First-principles data

Compound; Case; Functional; Remark; Lowest unoccupied energy level of the slab relative to vacuum after the reaction step and removal of any gaseous product [eV]
Si(111), with one H on each top Si atom; etch step (*Si)GeH2Cl + H2O(g) → *SiH + GeH2Cl(OH)(g) (H2O breaking the last Ge-Si back bond), 1.15 nm² cell; r2SCAN+rVV10; its k-points omit Γ, so the gap may be too wide; -3.62